Computed values

Calculations on C14H14O2S2 (space group P-1, No. 2) with r²SCAN+rVV10 yield a C11 of 17.1 GPa, a C12 of 8.1 GPa, a C13 of 12.3 GPa, a C22 of 26.3 GPa, a C23 of 10.2 GPa and a C33 of 16.9 GPa.
Calculations on La2Ni3ZnGe4 (space group P-4m2) with r2SCAN yield an average partial charge on lanthanum by Bader partitioning of 1.53 e, an average partial charge on nickel by Bader partitioning of -0.43 e, an average partial charge on zinc by Bader partitioning of 0.08 e and an average partial charge on germanium by Bader partitioning of -0.46 e.
With r2SCAN, we obtain for Sr3AuGe3 (space group C2/m, No. 12) a ρλ figure of merit along the worst transport axis of 173 ×10⁻¹⁶ Ω m².
With r2SCAN, we obtain for SrCuF6 (space group P-1, No. 2) a shear modulus μ of 23.1 GPa, a Young's modulus E of 60.5 GPa, a Poisson's ratio σ of 0.31, a crystallographic density D_x of 4.54 g/cm³, a bulk modulus (K) of 49.2 GPa and a universal elastic anisotropy (A_U) of 2.5.
With r²SCAN+rVV10, we obtain for C12H13NO (space group P2_1, No. 4) a C44 of 6.7 GPa, a C55 of 8.6 GPa, a C66 of 7.1 GPa, a C15 of 2.1 GPa, a C25 of -0.1 GPa and a C35 of 2.8 GPa.
With r2SCAN, we obtain for LaScS3 (space group Pnma, No. 62) a ⟨V_Bader⟩(La) of 20.4 Å³, a ⟨V_Bader⟩(Sc) of 10.0 Å³ and a ⟨V_Bader⟩(S) of 26.0 Å³.
With r²SCAN+rVV10, we obtain for ZnAl2Te3Se (space group P1, No. 1) a bulk elastic modulus of 39 GPa.
With r2SCAN, we obtain for La2ZnPtO6 (space group P21/c) a hull distance of 0.0 meV/atom, a crystal binding energy relative to isolated atoms of 5.66 eV per atom, a crystallographic density D_x of 8.34 g/cm³ and a formation energy per atom including spin-orbit coupling of -2.468 eV per atom.
Calculations on RbMg4BiSb2 (space group P4/mmm, No. 123) with r²SCAN+rVV10 yield a valence-band hole effective mass within the ab plane of 1.1 mₑ and a hole effective mass along [001] of 0.35 mₑ.
With r2SCAN, we obtain for V2Mn12P7 (space group P-6, No. 174) a V 3d electron count per atom (filled states) of 3.9, a mean energy of the filled vanadium 3d states measured from the Fermi level of -1.79 eV, a Mn 3d electron count per atom (filled states) of 5.8, a mean energy of the filled manganese 3d states measured from the Fermi level of -2.75 eV, a P 3p electron count per atom (filled states) of 3.9 and a mean energy of the filled phosphorus 3p states measured from the Fermi level of -5.32 eV.
With r2SCAN, we obtain for Ti3Ni4Ga (space group P4/mmm, No. 123) a total magnetic moment per atom of 0.00 μB/atom.
Calculations on SrZn2Ge2 (space group C2/m, No. 12) with r2SCAN yield an electric field gradient (EFG) V_zz at strontium nuclei of 1.89 ×10²¹ V/m², a quadrupole asymmetry parameter for strontium of 0.22, an abs(C_Q) for Sr of 13.9 MHz, a highest Sr NQR frequency of 2.31 MHz, an electric field gradient (EFG) V_zz at zinc nuclei of 1.49 ×10²¹ V/m² and a quadrupole asymmetry parameter for zinc of 0.92.
Calculations on Sr2PtZn (space group Amm2, No. 38) with r2SCAN yield a free-carrier plasma energy without interband screening of 3.77 eV, a minimum unscreened plasma energy over polarizations of 2.99 eV, a lowest bulk plasmon energy of 6.76 eV, a localised surface plasmon Q factor (−ε_1/ε_2) for 633 nm light of 0.22, a solar energy absorption of an opaque layer of 44 % and a light transmittance τ_v of a 10 nm layer of 40 %.
With r2SCAN, we obtain for Sr2MgPt4Zn3 (space group P-4m2, No. 115) an electric field gradient (EFG) V_zz at strontium nuclei of 0.76 ×10²¹ V/m², a quadrupole asymmetry parameter for strontium of 0.12, an abs(C_Q) for Sr of 5.60 MHz, a highest Sr NQR frequency of 0.932 MHz, an electric field gradient (EFG) V_zz at magnesium nuclei of 0.45 ×10²¹ V/m² and a quadrupole asymmetry parameter for magnesium of 0.00.
With r2SCAN, we obtain for D03-type V3Al a cell volume per atom of 14.2 Å³/atom.
With r²SCAN+rVV10 shifted to the HSE06 gap, we obtain for VF5 (space group P21) a n(589 nm) nearly ⊥ ab of 1.75, a real part of the refractive index at 589 nm with the electric field 3° off the a axis of 1.78 and a refractive index along the b axis at 589 nm of 1.84.
With r²SCAN+U, we obtain for Sr3YCoO6 (space group R-3c, No. 167) a ⟨V_Bader⟩(Sr) of 16.1 Å³, a ⟨V_Bader⟩(Y) of 12.8 Å³, a ⟨V_Bader⟩(Co) of 7.5 Å³ and a ⟨V_Bader⟩(O) of 13.7 Å³.
Calculations on Sr3Ag3In8 (space group Immm, No. 71) with r2SCAN yield a C44 of 35.3 GPa, a C55 of 28.1 GPa and a C66 of 39.1 GPa.
Calculations on Fr2CoSiO4 (space group Cmc21) with r²SCAN+U yield a Si–O nearest-neighbor distance of 1.63 Å, a Co–O nearest-neighbor distance of 1.94 Å and a Fr–O nearest-neighbor distance of 3.06 Å.
Calculations on C21H18Si (space group P-1, No. 2) with r²SCAN+rVV10 yield a ⟨V_Bader⟩(Si) of 4.7 Å³, a ⟨V_Bader⟩(C) of 12.3 Å³ and a ⟨V_Bader⟩(H) of 6.6 Å³.
Calculations on HfTi3 (space group Pmmn) with r2SCAN yield a C11 of 194 GPa, a C12 of 73.9 GPa, a C13 of 76.6 GPa, a C22 of 191 GPa, a C23 of 79.7 GPa and a C33 of 184 GPa.
With r²SCAN+rVV10, we obtain for KMnBi (space group P4/nmm, No. 129) an average partial charge on potassium by Bader partitioning of 0.74 e, an average partial charge on manganese by Bader partitioning of 0.62 e and an average partial charge on bismuth by Bader partitioning of -1.36 e.
With r2SCAN, we obtain for Ca3Cu2Sn4 (space group C2/m) a Drude plasma frequency of 3.71 eV, a square root of the mean-square Fermi velocity of 6.08 ×10⁵ m/s, a ρ_0 × λ of 22.6 ×10⁻¹⁶ Ω m², a plasma frequency along the direction where it is lowest of 2.34 eV, a largest intraband plasma frequency of 4.31 eV and a ρλ product along the best axis of 16.8 ×10⁻¹⁶ Ω m².
Calculations on RbInAs2O7 (space group P-1) with HSE06 yield a theoretical minimum direct band gap of 4.83 eV and a theoretical electronic band gap E_g with SOC included of 4.81 eV.
With r2SCAN, we obtain for MnFeB (space group Pnma, No. 62) a ΔH_f of -0.27 eV per atom.
With r2SCAN, we obtain for Eu2(CN2)Cl2 (space group C2/m, No. 12) a local magnetic moment on Eu of 6.78 μ_B.
With r2SCAN, we obtain for CrFeB3 (space group Cmcm, No. 63) an electric field gradient (EFG) V_zz at chromium nuclei of 2.62 ×10²¹ V/m², a quadrupole asymmetry parameter for chromium of 0.41, an abs(C_Q) for Cr of 9.51 MHz, a highest Cr NQR frequency of 4.89 MHz, an electric field gradient (EFG) V_zz at iron nuclei of -4.94 ×10²¹ V/m² and a quadrupole asymmetry parameter for iron of 0.01.
With r2SCAN, we obtain for TmRh3C (space group Pm-3m, No. 221) a DOS(E_F) of 0.081 per eV per atom.
Calculations on Ca3Tl5 (space group Cmcm, No. 63) with r2SCAN yield a cell volume per atom of 28.6 Å³/atom.
With r2SCAN, we obtain for Fe2Ni3Zn (space group P4/mmm, No. 123) a C11 of 306 GPa, a C12 of 82.8 GPa, a C13 of 155 GPa, a C33 of 265 GPa, a C44 of 118 GPa and a C66 of 46.4 GPa.
With r2SCAN, we obtain for HfW2O8 (space group P2_13, No. 198) an average partial charge on hafnium by Bader partitioning of 2.83 e, an average partial charge on tungsten by Bader partitioning of 3.03 e and an average partial charge on oxygen by Bader partitioning of -1.11 e.
Calculations on Sc6Pd5Ag (space group Immm, No. 71) with r2SCAN yield an Im ε_inter at ħω = 3 eV of 5.5 and an Im ε_inter at ħω = 5 eV of 13.